Calculated properties

transition-state theory on rev-vdW-DF2//r2SCAN+rVV10 run on hydroxylated α-cristobalite SiO2(101) with 4.9 single silanols per nm², reaction O-GaEt2* + O3 → O-GaEt(CH2CH2-OOOH)* (oxidant's insertion; following O-H* + GaEt3 → O-GaEt2* + C2H6; the grafted Ga is bonded to one O and one OH of the surface), 1.63 nm² cell (remark: not checked against measurements; a higher saddle may lie on the way; a lower path may exist; its electronic state is in doubt; one determinant describes ozone poorly) finished: log10 of the rate of crossing the barrier in s⁻¹ (from the gas at 1 Torr, per free site, 200 °C) = 4.3, log10 of the rate of crossing the barrier in s⁻¹ (from the gas at 1 Torr, per free site, 300 °C) = 3.9, log10 of the rate of crossing the barrier in s⁻¹ (from the gas at 1 Torr, per free site, 400 °C) = 3.6
transition-state theory on RPBE//r2SCAN+rVV10 run on Ge(111), with one H on each top Ge atom, etch step (*Ge)Ge(OH)3 + HCl(g) → *GeH + GeCl(OH)3(g) (HCl breaking the last Ge-Ge back bond), 1.25 nm² cell (remark: r2SCAN+rVV10 missed its lab check on barriers) finished: log10 of the rate of crossing the barrier in s⁻¹ (from the gas at 1 Torr, per free site, 25 °C) = -25.5, log10 of the rate of crossing the barrier in s⁻¹ (from the gas at 1 Torr, per free site, 250 °C) = -13.9, log10 of the rate of crossing the barrier in s⁻¹ (from the gas at 1 Torr, per free site, 600 °C) = -7.7
transition-state theory on r2SCAN+rVV10 run on (100)-oriented Si0.5Ge0.5 with a 2×1 surface whose dimer atoms each carry one H, etch step (*Si)Si(OH)3 + H2O(g) → *SiH + Si(OH)4(g) (H2O breaking the last Si-Si back bond; once the site has reacted with 2 H2O), at the Si that starts bonded to O at 1.63, O at 1.64, O at 1.64 and Si at 2.35 Å, whose 2.35 Å bond breaks, 1.22 nm² cell (remark: this method missed its lab check on barriers; one random arrangement of the alloy) finished: log10 of the rate of crossing the barrier in s⁻¹ (from the gas at 1 Torr, per free site, 25 °C) = -13.9, log10 of the rate of crossing the barrier in s⁻¹ (from the gas at 1 Torr, per free site, 250 °C) = -7.1, log10 of the rate of crossing the barrier in s⁻¹ (from the gas at 1 Torr, per free site, 600 °C) = -3.4, log10 of the rate constant of crossing the barrier in s⁻¹ (from the adsorbed state, 25 °C) = -10.0, log10 of the rate constant of crossing the barrier in s⁻¹ (from the adsorbed state, 250 °C) = -0.7, log10 of the rate constant of crossing the barrier in s⁻¹ (from the adsorbed state, 600 °C) = 4.3
transition-state theory on ωB97M-V//r2SCAN+rVV10 with a CCSD(T) cluster correction run on diamond(100)-(2×1), with one H on each dimer atom, etch step (*C)2(*CH)CH + H(g) → (*C)(*CH)CH2 + *C• (H• breaking the C-C back bond), 1.01 nm² cell (remark: this method missed its lab check on barriers; semilocal DFT tends to lower or remove radicals' barriers) finished: log10 of the rate of crossing the barrier in s⁻¹ (from the gas at 1 Torr, per free site, 25 °C) = -26.6, log10 of the rate of crossing the barrier in s⁻¹ (from the gas at 1 Torr, per free site, 250 °C) = -13.1, log10 of the rate of crossing the barrier in s⁻¹ (from the gas at 1 Torr, per free site, 600 °C) = -5.9
transition-state theory on RPBE//r2SCAN+rVV10 run on H-terminated Si(110) (one H per surface Si atom), etch step (*Si)(*SiH)2Si• + BCl3(g) → (*Si)(*SiH)2SiCl + BCl2(g) (the dangling bond taking Cl from BCl3), 1.25 nm² cell (remark: r2SCAN+rVV10 missed its lab check on barriers; semilocal DFT tends to lower or remove radicals' barriers) finished: log10 of the rate of crossing the barrier in s⁻¹ (from the gas at 1 Torr, per free site, 25 °C) = -20.9, log10 of the rate of crossing the barrier in s⁻¹ (from the gas at 1 Torr, per free site, 250 °C) = -10.9, log10 of the rate of crossing the barrier in s⁻¹ (from the gas at 1 Torr, per free site, 600 °C) = -5.4
transition-state theory on r2SCAN+rVV10 run on (0001) surface of β-Si3N4 covered with NH2 (6.0 nm⁻²) and NH (6.0 nm⁻²), reaction N-H* + SiBr4 → N-SiBr3* + HBr (first ligand exchange), 1.50 nm² cell (remark: this method missed its lab check on barriers) finished: log10 of the rate of crossing the barrier in s⁻¹ (from the gas at 1 Torr, per free site, 100 °C) = 0.4, log10 of the rate of crossing the barrier in s⁻¹ (from the gas at 1 Torr, per free site, 200 °C) = 0.4, log10 of the rate of crossing the barrier in s⁻¹ (from the gas at 1 Torr, per free site, 300 °C) = 0.3, log10 of the rate of crossing the barrier in s⁻¹ (from the gas at 1 Torr, per free site, 400 °C) = 0.4, log10 of the rate constant of crossing the barrier in s⁻¹ (from the adsorbed state, 100 °C) = 7.2, log10 of the rate constant of crossing the barrier in s⁻¹ (from the adsorbed state, 200 °C) = 8.2
transition-state theory on RPBE//r2SCAN+rVV10 run on clean GaP(110), etch step *PH + HF(g) → F (on 1 Ga) + *PH-H (HF splitting its H-F bond; once the site has reacted with 1 HF), 1.25 nm² cell (remark: not checked against measurements; a higher saddle may lie on the way) finished: log10 of the rate of crossing the barrier in s⁻¹ (from the gas at 1 Torr, per free site, 250 °C) = -2.8, log10 of the rate of crossing the barrier in s⁻¹ (from the gas at 1 Torr, per free site, 600 °C) = -0.5, log10 of the rate constant of crossing the barrier in s⁻¹ (from the adsorbed state, 25 °C) = -5.6, log10 of the rate constant of crossing the barrier in s⁻¹ (from the adsorbed state, 250 °C) = 2.4, log10 of the rate constant of crossing the barrier in s⁻¹ (from the adsorbed state, 600 °C) = 6.8
transition-state theory on ωB97M-V//r2SCAN+rVV10 run on clean InSb (110) facet, reaction PH3(g) → PH2* + H* (dissociative adsorption; PH2 goes to the In atom and H to the Sb atom) at two bonded surface atoms (bare In and bare Sb), 1.80 nm² cell (remark: r2SCAN+rVV10 missed its lab check on barriers) finished: log10 of the rate of crossing the barrier in s⁻¹ (from the gas at 1 Torr, per free site, 300 °C) = -7.0, log10 of the rate of crossing the barrier in s⁻¹ (from the gas at 1 Torr, per free site, 400 °C) = -5.6, log10 of the rate of crossing the barrier in s⁻¹ (from the gas at 1 Torr, per free site, 500 °C) = -4.5, log10 of the rate constant of crossing the barrier in s⁻¹ (from the adsorbed state, 300 °C) = -2.6, log10 of the rate constant of crossing the barrier in s⁻¹ (from the adsorbed state, 400 °C) = -0.4, log10 of the rate constant of crossing the barrier in s⁻¹ (from the adsorbed state, 500 °C) = 1.2